Calculated properties

RPBE ΔSCF on r2SCAN+rVV10 geometries run on bare (0001)-oriented ruthenium surface, surface Ru atom (bonded to 9 Ru, and to 2 C of the adsorbate; 0.1 Å above the adsorbate-free surface's top heavy atom; one of 2 alike) beside intact adsorbed HfCp2Me2, surface coverage 0.99 nm⁻² (remark: its lab check passed, but had no case like this; at best metastable, as a reacted form is lower) finished: core-level Ru 3d5/2 binding energy (from the Fermi level, calibrated to one measured line) = 279.67 eV, core-level Ru 3d5/2 binding-energy shift (relative to the substrate's own line) = -0.32 eV
r2SCAN ΔSCF on r2SCAN+rVV10 geometries run on clean RuAl(110) surface, surface Ru atom (bonded to 6 Al and 4 Ru, and to Ga of the adsorbate; level with the adsorbate-free surface's top heavy atom) beside reacted GaCl3 (split into ClGa (on Ru) and 2 × Cl (on Al and Ru)), surface coverage 1.00 nm⁻² (remark: its lab check passed, but had no case like this; its calibration, in a metal, may not carry over; other products may be lower) finished: core-level Ru 3d5/2 binding energy (from the Fermi level, calibrated to one measured line) = 278.67 eV